Calculated properties

With optB88-vdW, we obtain for the (100) surface of Nb8Au [I4/mmm] (9.7 Å film) a calculated energy gap of 0.00 eV.
Calculations on CdInPSe (11-20) [R3m] (8.4 Å slab) with DFT-HSE06 yield a calculated energy gap of 2.08 eV.
With WC, we obtain for the (001) surface of ZrF4 [P21/c] (7.7 Å film) a calculated energy gap of 4.88 eV.
Calculations on CoCu5Sn6 (11-20) [R-3] (10.6 Å slab) with HSE03 yield a calculated energy gap of 0.00 eV.
With HSE06+D3(BJ), we obtain for a 2D sheet of Mg2VBr6 [C2/m] (1-layer) a calculated energy gap of 4.26 eV.
Calculations on a (101)-cut slab of Ru2PtAl3 (~11 Å thick ({310} of the parent cubic lattice), outermost Al replaced by Cu) with DFT-HSE06 yield a calculated energy gap of 0.00 eV.
Calculations on NiAlNO (101) [P4/nmm] (6.3 Å slab) with DFT-HSE06 (remark: doubtful) yield a calculated energy gap of 0.51 eV.
With DFT-PBEsol, we obtain for Rb2HOCl (010) [P2_1/m] (6.6 Å slab) a calculated energy gap of 2.96 eV.
With mBEEF, we obtain for SnTaO3 [C2] (remark: doubtful: the gap is so narrow that the bands may be crossed or inverted) a calculated energy gap of 0.03 eV.
With HSE12s+SOC, we obtain for the (110) surface of TaWGe2Si2 [P4/mmm] (11.6 Å film) a calculated energy gap of 0.00 eV.
Calculations on a 2D sheet of HfTaSe [P4/nmm] (2 ML) with rVV10 yield a calculated energy gap of 0.00 eV.
Calculations on Fe2Al (001) [I4_1/amd] (11.2 Å slab) with GAM yield a calculated energy gap of 0.00 eV.